We ran DFT (PBEsol) on Cl_S (site 1 of 4) in monoclinic ordered Mg0.25Zn0.75S (Pm) (1 of 16 replaced) and found that its cell length a is 6.295 Å, its unit cell dimension b is 3.871 Å, its c-axis lattice parameter is 6.733 Å, its mean dopant-site bond length (CN = 4) is 2.572 Å and its volume change per atom is 2.329 %.

When P_O (site 1 of 3) in β-gallia (C2/m) (1 of 18 replaced) is calculated with DFT (PBE), the cell length a is 13.01 Å, the unit cell dimension b is 3.169 Å, the c-axis lattice parameter is 5.855 Å, the mean dopant-site bond length (CN = 3) is 2.101 Å and the volume change per atom is 6.981 %.

We ran DFT (PBEsol) on trigonal ordered Mg0.5Zn0.5Te (P3m1) and found that its cell length a is 4.400 Å, its c-axis lattice parameter is 7.302 Å, its crystal density is 4.677 g/cm3, its mean distance to the closest neighbouring atom is 2.672 Å and its shortest interatomic distance d_min is 2.635 Å.

When hexagonal Ge3Zr5 (P63/mcm) is calculated with DFT (PBE), the cell length a is 8.086 Å and the c-axis lattice parameter is 5.621 Å. In the lab, Ge3Zr5 (P63/mcm) shows a = 8.01 Å (D8_8).